Calculated properties

At the r2SCAN meta-GGA level, Cd2SiAs4 in Pnma shows a (∂E_g/∂T)_V at 300 K of -0.29 meV/K, an electron-phonon zero-point renormalization of the band gap (fixed lattice) of -39 meV and a constant-volume vibrational band-gap renormalisation at 300 K of -105 meV. According to r2SCAN meta-GGA, cadmium zinc oxide (CdZn2O3) in Cc has a (∂E_g/∂T)_V at 300 K of -0.24 meV/K, an electron-phonon zero-point renormalization of the band gap (fixed lattice) of -152 meV and a constant-volume vibrational band-gap renormalisation at 300 K of -194 meV. According to r2SCAN meta-GGA, mercury zinc selenide (HgZnSe2) in Pmn2_1 has a (∂E_g/∂T)_V at 300 K of 0.22 meV/K, an electron-phonon zero-point renormalization of the band gap (fixed lattice) of -30 meV and a constant-volume vibrational band-gap renormalisation at 300 K of 40 meV. At the r2SCAN meta-GGA level, YInO3 (yttrium indate) in P6_3cm shows a slope of E_g(T) at T = 300 K of -0.67 meV/K, a zero-point renormalization of the band gap of -409 meV, a band-gap renormalisation ΔE_g at T = 300 K of -511 meV, a ΔE_g (0 K → 300 K) of -102 meV and an average electronic permittivity ε_el of 4.10. At the r2SCAN meta-GGA level, BaCuSi2P3 in P21/m shows a slope of E_g(T) at 300 K from lattice expansion alone of 0.16 meV/K, a band gap shift due to zero-point lattice expansion of 20 meV and a lattice-expansion term of the band-gap renormalisation at 300 K of 53 meV. According to r2SCAN meta-GGA, Cu2ZnSiS4 (CZSiS) in Pmn2_1 has a (∂E_g/∂T)_V at 300 K of -0.28 meV/K, an electron-phonon zero-point renormalization of the band gap (fixed lattice) of -90 meV and a constant-volume vibrational band-gap renormalisation at 300 K of -139 meV. At the r2SCAN meta-GGA level, Ag2CdSiS4 in Pmn21 shows a (∂E_g/∂T)_V at 300 K of -0.35 meV/K, an electron-phonon zero-point renormalization of the band gap (fixed lattice) of -97 meV and a constant-volume vibrational band-gap renormalisation at 300 K of -165 meV. According to r2SCAN meta-GGA, CdIn2SiAs4 in I-42m has a (∂E_g/∂T)_V at 300 K of -0.18 meV/K, an electron-phonon zero-point renormalization of the band gap (fixed lattice) of -29 meV and a constant-volume vibrational band-gap renormalisation at 300 K of -68 meV. At the r2SCAN meta-GGA level, benitoite-type BaSi4O9 shows a (∂E_g/∂T)_V at 300 K of -0.70 meV/K, an electron-phonon zero-point renormalization of the band gap (fixed lattice) of -614 meV and a constant-volume vibrational band-gap renormalisation at 300 K of -735 meV. According to r2SCAN meta-GGA, Lu4Hf3O12 in P-1 has a slope of E_g(T) at T = 300 K of -1.01 meV/K, a zero-point renormalization of the band gap of -657 meV, a band-gap renormalisation ΔE_g at T = 300 K of -832 meV, a ΔE_g (0 K → 300 K) of -175 meV and an average electronic permittivity ε_el of 4.20. At the r2SCAN meta-GGA level, BiGaO3 in Pcca shows a slope of E_g(T) at 300 K from lattice expansion alone of 0.01 meV/K, a band gap shift due to zero-point lattice expansion of -1 meV and a lattice-expansion term of the band-gap renormalisation at 300 K of 2 meV. According to r2SCAN meta-GGA, 6H-zinc monosulfide has a (∂E_g/∂T)_V at 300 K of -0.41 meV/K, an electron-phonon zero-point renormalization of the band gap (fixed lattice) of -105 meV and a constant-volume vibrational band-gap renormalisation at 300 K of -190 meV.